First-principles data

Compound, Symmetry, System, Functional, Remark, Result
ordered KTa₀.₅Nb₀.₅O₃, "P4/mmm, #123", +1.8% [001]/[100] shear strain, r2SCAN+D3(BJ)-ATM, doubtful, hole eff. mass (directional harmonic avg.) 1.466 m0
ordered Sn₀.₅Si₀.₅C, "P4̄m2, #115", uniaxial strain ε = +1.6% along [100], WC, -, hole eff. mass (directional harmonic avg.) 0.360 m0
cristobalite-type boron phosphate, "I4̄, #82", (001) plane strained biaxially by -1.6%, DFT (PBEsol), doubtful, hole eff. mass (directional harmonic avg.) 3.701 m0
ordered Hf₀.₂₅Ti₀.₂₅Zr₀.₅O₂, "I4̄2m, #121", (100) plane strained biaxially by +3%, DFT (PBEsol), -, hole eff. mass (directional harmonic avg.) 1.775 m0; energy difference ΔE with respect to the unstrained lattice 19.58 meV/atom; mean in-plane stress σ∥ (positive = tensile) 9.022 GPa
SrBiSbO₆, "P312, #149", at p = 20 GPa, DFT (PBE), -, hole eff. mass (directional harmonic avg.) 2.688 m0
ordered Hf₀.₅Zr₀.₅S₂, -, "free-standing 2D crystal, using the HfTiS₄ cell parameters", DFT (PBE), -, hole eff. mass (directional harmonic avg.) 0.248 m0
Pb₂F₂ClBr, "P4mm, #99", -, DFT (PBE), -, hole eff. mass (directional harmonic avg.) 1.365 m0; G_VRH 14.08 GPa; Hill-averaged Young's modulus 37.01 GPa; elastic stiffness c11 70.65 GPa; elastic stiffness c12 33.74 GPa
ordered Ti₀.₅Zr₀.₅O₂, "R3̄m, #166", -, DFT (PBEsol), -, hole eff. mass (directional harmonic avg.) 0.635 m0